Task: estimate the rev-vdW-DF2//r2SCAN+rVV10 result for the reaction O-H* + Hf(NMe2)4 → O-Hf(NMe2)3* + HNMe2 (Hf(NMe2)4 = tetrakis(dimethylamido)hafnium) at a full inhibitor layer of 1,2-ethanedithiol (bound by ethanedithiol + OH* → C2H5S2* + H2O; 3.3 per nm²) on amorphous HfO2 film surface with an areal OH density of 6.7/nm² (lateral cell area: 1.19 nm²) (remark: not checked against measurements; from a constrained structure, not a true saddle; one patch of a glass that a learned potential made).
Answer: transition-state energy (relative to the separated reactants) 1.01 eV, activation barrier (from the adsorbed state) 1.69 eV and shift of the transition-state energy by the inhibitor (inhibited less uninhibited surface, each at its best site) 2.67 eV

Q: What does r2SCAN+rVV10 give for MoCl5 adsorbed on Co(0001) surface with a full monolayer of hydrogen adsorbed at fcc sites (lateral cell area: 0.84 nm²) (remark: not checked against measurements; a structure isn't fully relaxed; the adsorbed molecule has a nearly broken bond)?
A: The molecular adsorption energy (negative if bound) is -0.93 eV.

Task: estimate the rev-vdW-DF2//r2SCAN+rVV10 result for the reaction Mo(CO)6 → Mo(CO)5* + CO* at a full inhibitor layer of aniline (bound by aniline → C6H6N* + ½ H2; 2.7 per nm²) on clean W(110) (lateral cell area: 1.48 nm²) (remark: not checked against measurements).
Answer: reaction energy (from the separated reactants to the adsorbed products) -1.67 eV

Task: estimate the rev-vdW-DF2//r2SCAN+rVV10 result for the reaction N-H* + HfCl4 → N-HfCl3* + HCl at a full inhibitor layer of phenol (bound by phenol → C6H5O* + H*; 1.7 per nm²), less one molecule per cell, on a-Si3N4 with 4.3 NH2/nm² and 4.3 NH/nm² (lateral cell area: 1.16 nm²) (remark: not checked against measurements; its edge-sharing tetrahedra may be unusually reactive; one patch of a glass that a learned potential made; the slab has a lower form).
Answer: transition-state energy (relative to the separated reactants) -1.42 eV, activation barrier (from the adsorbed state) 0.35 eV, shift of the transition-state energy by the inhibitor (inhibited less uninhibited surface, each at its best site) -0.35 eV and reaction energy (from the separated reactants to the separated products) -0.63 eV

Task: estimate the transition-state theory on r2SCAN+rVV10 result for the reaction WCl4* + H2 → WHCl3* + HCl on TiN(111) with 1 ML of O in the next N positions and H on 1/3 of the O, holding the O-WCl4* left by O-H* + WCl5 → O-WCl4* + HCl (0.93 nm² slab cell, gas phase at 10 Pa) (remark: not checked against measurements; a lower path may exist; the precursor's own reaction is doubtful).
Answer: Arrhenius activation energy of the reaction from the adsorbed state (250 °C) 0.94 eV, log10 of the prefactor of the reaction from the adsorbed state in s⁻¹ (250 °C) 12.9, log10 of the rate constant of the reaction from the adsorbed state in s⁻¹ (250 °C) 3.8, log10 of the reverse rate constant in s⁻¹ (250 °C) 12.5 and log10 of the reaction probability per collision (250 °C) -12.0

Q: What does transition-state theory on optB88-vdW//r2SCAN+rVV10 give for the reaction O-H* + MoO2(acac)2 → O-MoO2(acac)* + Hacac (MoO2(acac)2 = bis(acetylacetonato)dioxomolybdenum) at a full inhibitor layer of aniline (bound by aniline + OH* → C6H6N* + H2O; 4.5 per nm²), less one molecule per cell, on amorphous Al2O3 film surface with an areal OH density of 7.2/nm² (1.11 nm² slab cell, gas phase at 10 Pa) (remark: not checked against measurements; a higher saddle may lie on the way; crowded by its periodic images; from a constrained structure, not a true saddle; one patch of a glass that a learned potential made; the slab has a lower form; the top may be a constrained point on the way into the layer; with estimated vibrations)?
A: The log10 of the rate constant of the reaction from the adsorbed state in s⁻¹ (250 °C) is -24.6.

Task: estimate the rev-vdW-DF2//r2SCAN+rVV10 result for the reaction Ru(EtCp)2 → C14H17Ru* + H* (by C-H scission; Ru(EtCp)2 = bis(ethylcyclopentadienyl)ruthenium) at a full inhibitor layer of butyl(dimethylamino)dimethylsilane (bound by SiMe2(nBu)(NMe2) → SiC8H20N* + ½ H2; 1.3 per nm²) on bare Cu(111) (1.48 nm² cell) (remark: not checked against measurements).
Answer: reaction energy (from the separated reactants to the adsorbed products) 0.05 eV

Task: estimate the transition-state theory on r2SCAN+rVV10 result for the reaction N-H* + RuCp2 → N-Ru(C5H5)* + CpH (RuCp2 = bis(cyclopentadienyl)ruthenium) on NH2-functionalized α-cristobalite SiO2(101) (4.9 groups nm⁻²) (1.63 nm² slab cell, gas phase at 10 Pa) (remark: not checked against measurements; the slab has a lower form; the surface is metastable, as it has a lower form).
Answer: Arrhenius activation energy of desorption of the gaseous product (250 °C) 1.12 eV, log10 of the prefactor of desorption of the gaseous product in s⁻¹ (250 °C) 18.3 and log10 of the rate constant of desorption of the gaseous product in s⁻¹ (250 °C) 7.5